DFT results

| formula | space group | functional | result | measured |
|---|---|---|---|---|
| CsLiWO4 | I-4 | r²SCAN | density 4.19 g/cc; decomposition energy (negative if stable) 75 meV atom⁻¹; cohesive energy (E_coh) 5.43 eV atom⁻¹ | - |
| delta-Ni2Al3 | - | r²SCAN | density 4.87 g/cc; decomposition energy (negative if stable) -25 meV atom⁻¹; cohesive energy (E_coh) 4.66 eV atom⁻¹; density of states at the Fermi level 0.23 per eV per atom | density 4.76 g/cm³ (hexagonal) |
| monoclinic AgNiOsO4 | P2/m, no. 10 | r2SCAN+U | density 7.11 g/cc | - |
| hexagonal ZrReSi | P-62m, no. 189 | r²SCAN | density 10.56 g/cc; decomposition energy (negative if stable) -167 meV atom⁻¹; cohesive energy (E_coh) 6.80 eV atom⁻¹; density of states at the Fermi level 0.24 per eV per atom | - |
| hexagonal Zr5Ir3 | P63/mcm, no. 193 | r²SCAN | density 11.11 g/cc; decomposition energy (negative if stable) 11 meV atom⁻¹; density of states at the Fermi level 0.86 per eV per atom | - |
| orthorhombic WMoI2Br4 | Pmma, no. 51 | r2SCAN+U | density 4.95 g/cc | - |
| monoclinic GaBr3 | P21/c, no. 14 | r2SCAN+D4 | density 3.93 g/cc; decomposition energy (negative if stable) -201 meV atom⁻¹ | GaBr3 (orthorhombic): density 3.69 g/cm³ (298 K) |
| orthorhombic FeThTe3 | Cmcm, no. 63 | r²SCAN | density 7.82 g/cc; decomposition energy (negative if stable) 76 meV atom⁻¹; cohesive energy (E_coh) 4.34 eV atom⁻¹ | - |